am-InGaZnO₄, O atom (bonded to 3 In and 1 Zn; 2.75 Å from the defect) at interstitial H (charge -1; as H on metal; nearest metals Zn at 1.8 Å, Ga at 1.8 Å, In at 2.1 Å, In at 2.7 Å and Zn at 3.1 Å) by r2SCAN meta-GGA (remark: such values missed their lab check; a learned potential made the glass; usually not the lowest form at this charge; the sign means little, as η is near 1) => C_Q (e²qQ/h) of ¹⁷O -1.69 MHz, quadrupolar asymmetry 0.92
amorphous multicomponent oxide with In, Ga and Zn cations in a mole ratio of 1:1:2, O atom (bonded to 2 In and 1 Ga at 1.86 to 2.13 Å), pristine, quenched model 2 by r2SCAN with semicore states (remark: such values missed their lab check; a learned potential made the glass) => C_Q (e²qQ/h) of ¹⁷O 5.67 MHz
amorphous multicomponent oxide with In, Ga and Zn cations in a mole ratio of 4:2:3, O atom (bonded to 1 In and 2 Ga; 2.86 Å from the defect) at an O vacancy holding one H (charge +1; as H on metal; the missing O was bonded to 1 In, 1 Ga and 2 Zn; nearest metals Zn at 1.9 Å, Zn at 2.0 Å, Ga at 2.9 Å, Ga at 3.0 Å and In at 3.7 Å) by HSE06 on r2SCAN geometries (remark: such values missed their lab check; a learned potential made the glass; includes a lasting rearrangement of the glass) => C_Q (e²qQ/h) of ¹⁷O 4.93 MHz
amorphous multicomponent oxide with In, Ga and Zn cations in a mole ratio of 3:1:2, O atom (bonded to 2 In and 1 Zn at 1.93 to 2.09 Å), pristine, quenched model 2 by LAK on r2SCAN geometries (remark: such values missed their lab check; a learned potential made the glass) => C_Q (e²qQ/h) of ¹⁷O 4.76 MHz
amorphous Ga2O3, O atom (bonded to 3 Ga; 3.53 Å from the defect) at an O vacancy holding two H (charge 0; as two H on metals; the missing O was bonded to 3 Ga; nearest metals Ga at 1.8 Å, Ga at 1.8 Å, Ga at 2.5 Å, Ga at 3.1 Å and Ga at 3.5 Å) by HSE06 on r2SCAN geometries (remark: such values missed their lab check; a learned potential made the glass) => C_Q (e²qQ/h) of ¹⁷O 6.18 MHz
amorphous In-Ga-Zn oxide (In:Ga:Zn = 1:1:4), O atom (bonded to 2 In and 2 Zn at 1.97 to 2.34 Å), defect-free, quenched sample 4 by LAK on r2SCAN geometries (remark: such values missed their lab check; a learned potential made the glass; the sign means little, as η is near 1) => C_Q (e²qQ/h) of ¹⁷O -2.42 MHz
amorphous multicomponent oxide with In, Ga and Zn cations in a mole ratio of 3:1:1, O atom (bonded to 1 In, 2 Ga and 1 Zn; 3.29 Å from the defect) at interstitial H (charge +1; as a hydroxyl; nearest metals In at 2.5 Å, Ga at 2.6 Å, In at 2.7 Å, In at 2.7 Å and In at 2.8 Å) by r2SCAN meta-GGA (remark: such values missed their lab check; a learned potential made the glass; the sign means little, as η is near 1) => C_Q (e²qQ/h) of ¹⁷O 1.61 MHz, quadrupolar asymmetry 0.98